Simulation summary

two-HF pathway for Si–N cleavage of the silicon nitride model cluster SiF₃-NHSiH₃ in water, associative mechanism, 3 additional explicit waters, preformed etchant complex at 1 mol/L
functional: ωB97M-V/C-PCM//B3LYP-D4
remark: this method missed its lab check; the change with temperature is unreliable; rough, as its top isn't a saddle; ωB97M-V's Si-N barriers are far below those from measured etch rates
log10 of the Eyring rate per bond in s⁻¹ (80 °C, 1 mol/L of preassociated etchant): 4.9

wet chemical oxidation of the Si-Ge bond in SiGe (cluster model SiH(SiH₃)₂-GeH₃) by HO₂⁻ in water, stepwise oxidation mechanism, 3 additional explicit waters, etchant concentration 1 mol/L
functional: ωB97M-V/C-PCM//B3LYP-D4
remark: this method missed its lab check; the change with temperature is unreliable; ωB97M-V's barriers for Ge and SiGe are far above those from measured etch rates
log10 of the Eyring rate per bond in s⁻¹ (80 °C, 1 mol/L of etchant): 5.4

the aqueous cleavage of the Ti-N bond of Ti(NH2)3-NHTi(NH2)3 (a cluster model of a nitrogen-rich nitride of Ti) by water, 3 further explicit waters, in pure water, hydrolysis
functional: r2SCAN-D4/SMD//B3LYP-D4
remark: this method missed its lab check; the change with temperature is unreliable; the metal has fewer neighbors than in many solids, so may react far more easily than its film; the metal may hold too few waters; ωB97M-V's barriers on metals are below measured ones; forms with a further bridge, which can be much lower, were left out
log10 of the Eyring rate per bond in s⁻¹ (80 °C, in pure water): 8.3
log10 of the Eyring rate per bond in s⁻¹ (160 °C, in pure water): 9.1

B-O bond-breaking step in the etching of borosilicate glass by aqueous HF + H₃O⁺ (cluster model B(OH)₂-OSi(OH)₃), associative mechanism, 3 additional explicit waters, preformed etchant complex at 1 mol/L
functional: DLPNO-CCSD(T)/CBS//B3LYP-D4 plus ωB97M-V/SMD solvation
remark: this method missed its lab check; the change with temperature is unreliable
log10 of the Eyring rate per bond in s⁻¹ (80 °C, 1 mol/L of preassociated etchant): 3.3